C interstitial near the nitrided SiO2/4H-SiC interface on the polar (0001) and (000-1) faces, 2.2 Å into the amorphous SiO2 from interface 2, the C face, (000-1), of 4H-SiC against nitrided SiO2, bonded to 1 O + 1 Si at charge +2, bonded to 1 O + 2 Si at charge -2 by hybrid DFT (HSE06) (remark: one site in one model; includes a wider rearrangement of the stack; its rebonding leaves an atom further out short of a bond; the defect moves or rebonds away from this site; not converged with the cell's size; this method missed its lab check) => effective correlation energy U (negative for negative-U behavior), charge state 0 2.91 eV, effective correlation energy U (negative for negative-U behavior), charge state -1 -0.18 eV